PET-MAD-S 1.6+D3(BJ) (machine-learned potential) predicts that monoclinic scandium tantalate (P2₁/c) has a G_VRH of 96.26 GPa, a Hill-averaged Young's modulus of 249.3 GPa, a VRH Poisson's ratio of 0.295, a polycrystalline longitudinal sound velocity of 6.972 km s⁻¹, a polycrystalline transverse sound velocity of 3.760 km s⁻¹ and a Debye temperature ΘD from the average sound velocity of 549.1 K.
PET-MAD-S 1.6 (machine-learned potential) predicts that trigonal KAgHfF₆ (potassium silver hafnium fluoride) (P312) has a G_VRH of 8.34 GPa, a Hill-averaged Young's modulus of 22.43 GPa, a stiffness matrix element C11 of 49.40 GPa, a stiffness matrix element C12 of 35.81 GPa, a stiffness matrix element C13 of 19.55 GPa and a stiffness matrix element C33 of 18.51 GPa.